Simulation summary

Within r2SCAN+rVV10, a freestanding sheet of rhombohedral Sb₂Se₃ (3 layers) is found to have a CBM depth below vacuum of 4.9 eV. When Sb2Se3 (Pnma) is measured, the electron affinity is 4.15 eV. A freestanding sheet of AlTe was studied in r2SCAN, where its CBM depth below vacuum equals 3.2 eV. beta-Sn₃N₄ (0001) (6.9 Å film) was studied in PBE, where its CBM depth below vacuum equals 5.1 eV. Within HSE06@PBE, a freestanding sheet of Mo₂Se₃Te (#8) (1 layer) (remark: doubtful) is found to have a CBM depth below vacuum of 3.1 eV.